First-principles data

titanium(II) telluride (TiTe) in F$\bar{4}$3m / DFT (PBE) / density 4.518 g/cm³ / mean distance to the nearest neighbour 2.756 Å / lattice constant a 6.366 Å / shortest distance from Ti to another atom 2.756 Å
PbSnSeTe in P4/mmm, -3% (001) biaxial strain / DFT (PBEsol) / volume 28.4 Å³ per atom
SrFeSiO$_2$ in P4/mmm / PET-OMat-S (machine-learned potential) / lowest optical phonon at the zone centre (negative if imaginary) -156.3 cm⁻¹
vanadium(III) oxide chloride (VOCl), two-dimensional (2D) nanosheet, under an in-plane biaxial strain of -1% / hybrid DFT (HSE06) / largest spin moment on one atom 1.879 μB